Computed values

At the r²SCAN+rVV10 level, amorphous gallium-germanium-tellurium-selenium (15 at.% Ga, 20 at.% Ge, 30 at.% Te and 35 at.% Se) (remark: a learned potential made the glass) shows a density ρ of 4.966 g/cm3, a tensile modulus of 24.7 GPa, an average coordination number of 2.87, an average nearest-neighbor bond length of 2.529 Å and a formation energy relative to the pure elements of -0.225 eV atom⁻¹. According to r²SCAN with HSE06's shift, amorphous arsenic-antimony-tellurium-sulfur (20 at.% As, 50 at.% Sb, 9 at.% Te and 21 at.% S) (remark: a learned potential made the glass) has a n at 1550 nm of 4.554. According to r²SCAN+rVV10, amorphous C65B18N17 at 2.510 g/cm³ (remark: a learned potential made the glass) has a tensile modulus of 322 GPa, an average coordination number of 3.13, an average nearest-neighbor bond length of 1.461 Å, a formation energy relative to the pure elements of 0.197 eV atom⁻¹ and a p of 1.9 GPa. At the r²SCAN+rVV10 level, amorphous Si46C44N10 at 2.823 g/cm³ (remark: a learned potential made the glass) shows a tensile modulus of 284 GPa, an average nearest-neighbor bond length of 1.873 Å, a formation energy relative to the pure elements of -0.000727 eV atom⁻¹ and a p of -6.7 GPa. At the r²SCAN level, amorphous Zr28.9La5.9O61.9N3.3 (remark: a learned potential made the glass) shows a static dielectric constant of 25.5. According to r²SCAN with HSE06's shift, amorphous Si20B9.2Y9.2O49.2N12.3 (remark: a learned potential made the glass) has a calculated E_Tauc of 5.42 eV and a n at 633 nm of 1.733. According to r²SCAN+rVV10, amorphous germanium-antimony-selenium (7 at.% Ge, 35 at.% Sb and 58 at.% Se) (remark: a learned potential made the glass) has a density ρ of 5.040 g/cm3, a tensile modulus of 18.1 GPa, an average coordination number of 2.59, an average nearest-neighbor bond length of 2.603 Å and a formation energy relative to the pure elements of -0.178 eV atom⁻¹. At the r²SCAN with HSE06's shift level, amorphous arsenic-selenium-sulfur (26 at.% As, 41 at.% Se and 33 at.% S) (remark: a learned potential made the glass; this method failed a lab check: Tauc gap, between like materials) shows a calculated E_Tauc of 1.72 eV.